DFT results

Formula  Symmetry  System  Theory  Remark  Ionization energy [eV]  observed
sodalite-type Mg4P6N12S (211)  -  terminated by half a layer of N over 2 P, from the bulk band edges  HSE  -  7.9  -
6H-ZnS (21-30)  P6_3mc, no. 186  terminated by half a layer of ZnS over ZnS, from the bulk band edges  HSE  -  6.8  ZnS (phase not stated): ionisation energy 7.5 eV
rhombohedral Cs3Y2Br9 (01-12)  R-3c, no. 167  terminated by Br over Cs, from the bulk band edges  r2SCAN+rVV10  -  7.1  -
triclinic C10H13O11Pr (111)  P-1, no. 2  terminated by H over H2O, from the bulk band edges  r2SCAN+rVV10  4f levels left out  6.6  -